DFT results

Q: What does SOGGA give for tetragonal Au-Sn compound Au$_{2}$Sn (101) in I4/mmm (17.0-Å-thick slab)?
A: The average DOS within approximately ±0.2 eV of the Fermi level is 0.320 states/eV per atom.

Task: estimate the PBEsol result for tetragonal Ta-Pt compound TaPt (110) in P4/mmm (5.9-Å-thick slab).
Answer: average DOS within approximately ±0.2 eV of the Fermi level 0.776 states/eV per atom

Q: What does PBEsol give for hexagonal La$_{2}$Pd$_{2}$SiAs (11-20) in P-6m2 (10.7-Å-thick slab)?
A: The average DOS within approximately ±0.2 eV of the Fermi level is 0.658 states/eV per atom.

Q: What does PBEsol give for monoclinic Ru-Rh-Pt compound RuRh$_{2}$Pt$_{6}$ (001) in C2/m (7.8-Å-thick slab)?
A: The average DOS within approximately ±0.2 eV of the Fermi level is 1.764 states/eV per atom.

Q: What does HSE12s give for tetragonal Sc-Ru-Zn compound Sc$_{2}$RuZn$_{2}$ (101) in I4/mmm (6.3-Å-thick slab)?
A: The average DOS within approximately ±0.2 eV of the Fermi level is 0.608 states/eV per atom.

Q: What does PBEsol give for NiAu5 in C2/m?
A: The average DOS within approximately ±0.2 eV of the Fermi level is 0.457 states/eV per atom, the G$_{VRH}$ is 29.60 GPa, the Hill Young's modulus E$_{H}$ is 84.17 GPa, the Poisson's ratio from the Hill-averaged bulk and shear moduli is 0.422, the isotropic aggregate V$_{P}$ is 3.480 km s⁻¹ and the polycrystalline transverse sound velocity is 1.279 km s⁻¹.

Task: estimate the HSE06 result for tetragonal ordered CoGe$_{0.2}$Si$_{0.8}$ in P4/m.
Answer: average DOS within approximately ±0.2 eV of the Fermi level 0.324 states/eV per atom

Q: What does PBEsol give for a thin (110)-oriented layer of Cr-Mn-Al compound CrMnAl$_{2}$ (≈10 Å thick, Al → In substitution at the outermost Al sites)?
A: The average DOS within approximately ±0.2 eV of the Fermi level is 0.604 states/eV per atom, the spin polarisation near the Fermi level is 5.64 % and the largest local spin magnetic moment μ$_{spin}$ is 0.430 μ_B.

Q: What does PBEsol give for orthorhombic PdNiGeSi (010) in Pmc2$_{1}$ (11.8-Å-thick slab)?
A: The average DOS within approximately ±0.2 eV of the Fermi level is 0.472 states/eV per atom.

Q: What does HSEsol give for the (100) surface of MgLaCu2Al in I-4m2 (4.1 Å film) (remark: doubtful)?
A: The average DOS within approximately ±0.2 eV of the Fermi level is 0.740 states/eV per atom.

Task: estimate the PBEsol result for tetragonal Ca-Cu-Sn compound CaCuSn (100) in P4/nmm (11.1-Å-thick slab).
Answer: average DOS within approximately ±0.2 eV of the Fermi level 0.392 states/eV per atom

Q: What does LDA give for tetragonal Mn-Fe-Co-Pt compound MnFe$_{2}$CoPt$_{2}$ (110) in P4mm (5.6-Å-thick slab)?
A: The average DOS within approximately ±0.2 eV of the Fermi level is 1.391 states/eV per atom, the spin polarisation near the Fermi level is -21.91 % and the largest local spin magnetic moment μ$_{spin}$ is 3.548 μ_B.

Q: What does PBEsol give for the (110) surface of SrPtAs in I41md (13.6 Å film)?
A: The average DOS within approximately ±0.2 eV of the Fermi level is 0.477 states/eV per atom.

Task: estimate the optB88-vdW result for monoclinic Pd-Au-Cu compound Pd$_{2}$Au$_{2}$Cu (110) in C2/m (14.1-Å-thick slab).
Answer: average DOS within approximately ±0.2 eV of the Fermi level 0.521 states/eV per atom

Task: estimate the HSE06 result for a thin (100)-oriented layer of Au-Cu-Zn compound AuCu$_{2}$Zn (≈8 Å thick, Au → Hg substitution at the outermost Au sites) (remark: doubtful).
Answer: average DOS within approximately ±0.2 eV of the Fermi level 0.210 states/eV per atom

Task: estimate the HSE06 result for monoclinic calcium silver gallium nitride Ca$_{2}$AgGaN (001) in P2$_{1}$/m (14.7-Å-thick slab).
Answer: average DOS within approximately ±0.2 eV of the Fermi level 0.275 states/eV per atom

Q: What does PBEsol give for orthorhombic scandium palladium silicide ScPdSi (001) in Pnma (11.2-Å-thick slab)?
A: The average DOS within approximately ±0.2 eV of the Fermi level is 0.777 states/eV per atom.

Task: estimate the PBEsol result for rhombohedral Sr-Ir-Ni-Zn compound SrIrNiZn (11-20) in R3m (6.3-Å-thick slab).
Answer: average DOS within approximately ±0.2 eV of the Fermi level 0.983 states/eV per atom

Q: What does r2SCAN+SOC give for the (110) surface of TiNbVIr in F-43m (10.9 Å film)?
A: The average DOS within approximately ±0.2 eV of the Fermi level is 0.858 states/eV per atom.

Q: What does r2SCAN give for cubic Co-Ni compound Co$_{3}$Ni (111) in Pm-3m (6.0-Å-thick slab) (remark: doubtful)?
A: The average DOS within approximately ±0.2 eV of the Fermi level is 0.897 states/eV per atom and the spin polarisation near the Fermi level is -84.15 %.

Q: What does r2SCAN give for cubic rubidium lanthanum osmium oxide Rb$_{2}$LaOsO$_{6}$ (110) in Fm-3m (6.0-Å-thick slab)?
A: The average DOS within approximately ±0.2 eV of the Fermi level is 0.454 states/eV per atom.

Task: estimate the r2SCAN result for orthorhombic Sr-Ni compound Sr$_{2}$Ni$_{3}$ in Immm.
Answer: average DOS within approximately ±0.2 eV of the Fermi level 0.642 states/eV per atom

Q: What does HSE06 give for a (010) film of TaPt2Si3 (about 9 Å thick (on the ordered crystal's own axes), with Hf for the outermost Ta)?
A: The average DOS within approximately ±0.2 eV of the Fermi level is 0.319 states/eV per atom.

Task: estimate the r2SCAN+D3(BJ) result for monoclinic tantalum molybdenum carbide Ta$_{2}$Mo$_{2}$C$_{3}$ in C2/m.
Answer: average DOS within approximately ±0.2 eV of the Fermi level 0.375 states/eV per atom

Q: What does r2SCAN+SOC give for trigonal rubidium sodium mercury fluoride RbNaHgF$_{6}$ in P312 (remark: doubtful: the cell's symmetry or starting geometry may have kept it from a lower structure)?
A: The average DOS within approximately ±0.2 eV of the Fermi level is 1.222 states/eV per atom.

Task: estimate the HSE06 result for rhombohedral Sr-Pt-Al compound Sr$_{2}$PtAl (11-20) in R3m (10.8-Å-thick slab).
Answer: average DOS within approximately ±0.2 eV of the Fermi level 0.679 states/eV per atom

Q: What does r2SCAN+rVV10+SOC give for cubic Zr-Au-Ga compound ZrAu$_{2}$Ga (110) in Fm-3m (7.0-Å-thick slab) (remark: doubtful)?
A: The average DOS within approximately ±0.2 eV of the Fermi level is 0.622 states/eV per atom.

Task: estimate the r2SCAN result for tetragonal Mg-Bi compound Mg$_{8}$Bi (100) in I4/mmm (4.9-Å-thick slab) (remark: doubtful).
Answer: average DOS within approximately ±0.2 eV of the Fermi level 0.639 states/eV per atom

Task: estimate the HSE06 result for triclinic Au$_{2}$GeBi$_{2}$ (010) in P-1 (6.0-Å-thick slab) (remark: doubtful).
Answer: average DOS within approximately ±0.2 eV of the Fermi level 0.403 states/eV per atom

Task: estimate the PBEsol result for monoclinic Y-Pd-Ga compound Y$_{2}$PdGa$_{2}$ (010) in C2/m (4.3-Å-thick slab).
Answer: average DOS within approximately ±0.2 eV of the Fermi level 0.874 states/eV per atom

Q: What does optB86b-vdW give for tetragonal Ba-Mg-Ag-Zn compound BaMg$_{2}$AgZn (100) in I4mm (4.6-Å-thick slab) (remark: doubtful)?
A: The average DOS within approximately ±0.2 eV of the Fermi level is 0.644 states/eV per atom.

Q: What does r2SCAN give for Ba2AuCuAs2 in P-6m2?
A: The average DOS within approximately ±0.2 eV of the Fermi level is 0.080 states/eV per atom.